Computed values

At the DFT-r2SCAN level, GdPd₂P₂ (space group I4/mmm) shows a largest local magnetic moment (spin contribution) of 6.780 μ_B.
At the DFT-PBEsol level, K₂ZnO₂ (space group Immm) (remark: doubtful) shows a hole eff. mass (directional harmonic avg.) of 1.728 m0.
At the DFT (LDA) level, C (space group Fd-3m) (at 2 GPa) shows a hole eff. mass (directional harmonic avg.) of 0.347 m0. When C (diamond, Fd-3m) is measured, the hole mass is 1.1 m_e (single crystal, effective mass from Hall data, natural p-type, Hall measurements).
According to non-SCC DFTB (tight binding), SiO₂ (space group I4₁/amd) has a ΔE (vs. P213 phase) of 304.5 meV atom⁻¹.
At the AM05 level, KCoO4 (space group I41/a) (on the lattice of KRuO4) shows a calculated bandgap of 0.33 eV.
At the DFT-r2SCAN level, ZrSnO₄ (space group C2) (remark: doubtful) shows a hole eff. mass (directional harmonic avg.) of 3.517 m0.
According to DFT-PBEsol, AcN (space group P6₃mc) (+1.5% (0001) biaxial strain) has a density of states N(E) averaged over approximately EF ± 0.2 eV of 0.064 states/eV per atom.
At the DFT-PBE level, AuCuSn₂ (space group Pnnm) shows a unit-cell parameter a of 5.330 Å, a cell parameter along the b axis of 7.403 Å, a lattice constant c of 4.393 Å, a mass density of 9.541 g/cm³, an average distance from each atom to its closest neighbor of 2.722 Å and a shortest Au–X distance (X in the first shell) of 2.665 Å.
According to DFT-PBEsol, Hf3Ti2Ga3 (space group P63/mcm) (-0.8% biaxial strain in the (0001) plane) has a density of states N(E) averaged over approximately EF ± 0.4 eV of 0.835 states/eV per atom, a spin polarisation in the vicinity of the Fermi level of -4.35 %, a largest local magnetic moment (spin contribution) of 0.230 μ_B, an E_strain of 2.157 meV atom⁻¹ and a half-trace of the in-plane stress tensor (compression negative) of -2.669 GPa.
According to DFT-PBEsol, Ag2Cu2Al (space group R3m) (+2.4% uniaxial strain along [0001]) (remark: doubtful) has a ⟨ε⊥⟩ of -0.679 %.
At the LDA+U level, Li₃Fe₃NiO₈ (space group R3̄m) shows a magnetic moment of 1.00 μB per atom.
According to HSEsol, Ba2InPO6 (space group P4/mmm) has a calculated bandgap of 1.42 eV.